Crystal & Symmetry & System & Method & Remark & Result & observed \\
\hline
rhombohedral boron nitride & - & - & r²SCAN+D4 & - & density 2.32 g/cm³; E$_{compound}$ − E$_{competing}$ phases -1227 meV/atom & density 2.25 g/cm³ (rhombohedral) \\
Ba$_8$ZrTi$_7$O$_{24}$ (barium zirconium titanium oxide) & No. 107 & - & hybrid DFT (HSE06) & - & computed band gap 3.3 eV & - \\
Mn$_2$NaSi$_2$Te$_6$ & No. 163 & - & DFT (r2SCAN) & - & shear modulus 16 GPa; elastic modulus 43 GPa & - \\
HN$_2$O$_2$PRa$_2$ & No. 19 & - & G₀W₀@r²SCAN & - & computed G₀W₀ gap 5.08 eV & - \\
CsIr2Si2 & I4/mmm & (001) surface, another cut & r²SCAN+rVV10 & - & specific surface energy 0.7 J/m² & - \\
GdLiO$_4$Si & No. 62 & - & DFT (r2SCAN) & the magnetic order is undecided & net magnetization 0.0 Bohr magnetons per atom & - \\
Cu$_3$PSSe$_3$ & No. 8 & - & hybrid DFT (HSE06) & - & computed band gap 1.1 eV & - \\
NiAs2O6 & P-31m & - & hybrid DFT (HSE06) & - & computed band gap 4.8 eV & - \\
Cu$_3$Ta$_2$O$_8$ (copper tantalum oxide) & No. 2 & (01$\bar{1}$)-oriented surface & DFT (PBEsol) & - & specific surface energy 0.7 J/m² & - \\
In$_{14}$La$_{16}$O$_{48}$RuSn & No. 2 & - & r²SCANh & - & bandgap calculated with spin–orbit coupling (SOC) 1.88 eV; E$_{compound}$ − E$_{competing}$ phases 15 meV/atom & - \\
CuNbORbTe$_3$Tl & No. 14 & - & DFT (r2SCAN) & - & density 5.33 g/cm³; E$_{compound}$ − E$_{competing}$ phases 61 meV/atom; cohesive energy 3.82 eV per atom & - \\
FeOF (iron oxyfluoride) & No. 55 & - & a learned potential, on slabs that it relaxed and DFT didn't & - & area-weighted surface energy of the Wulff shape (MLIP-relaxed slabs, no DFT relaxation) 0.98 J/m²; Wulff area fraction of the main facet family from slabs relaxed with a machine-learning potential but not with DFT 40 %; Wulff shape flatness (MLIP-relaxed slabs, no DFT relaxation) 1.6; Wulff shape elongation (MLIP-relaxed slabs, no DFT relaxation) 1.22; equilibrium morphology sphericity (slabs optimised by ML potential, not by DFT) 0.88 & - \\
MgSc2Se4 & P21/c & - & DFT (r2SCAN) & - & ΔE$_f$ -1.8 eV per atom & - \\
(31$\bar{2}$)-oriented alpha-silver orthovanadate surface & - & - & DFT (r2SCAN) & - & specific surface energy 0.5 J/m² & - \\
TiTa$_3$Si$_2$ (titanium tantalum silicide) & No. 65 & (100)-oriented surface & DFT (r2SCAN) & - & E$_{vac}$ − E$_F$ 4.6 eV & - \\
Mn$_5$Ga$_2$Si (manganese gallium silicide) & No. 139 & (112)-oriented surface & DFT (r2SCAN) & - & specific surface energy 1.6 J/m² & - \\